Simulation summary

[r2SCAN+U] CaMnO(SeO3) (space group P21/c): magnetic moment per atom = 0.0 Bohr magnetons per atom
[r2SCAN+U] orthorhombic TaMo2O6 (space group Pna2_1, No. 33): V/N = 12 Å³/atom
[r2SCAN meta-GGA] hexagonal AuGe (space group P6_3/mmc, No. 194), non-spin-polarized: E_form = 0.1 eV atom⁻¹
[r2SCAN+U] Ni2InAlO5 (space group C2/m): mass density = 5.89 g cm⁻³, energy above the lowest-energy combination of other phases = 49 meV atom⁻¹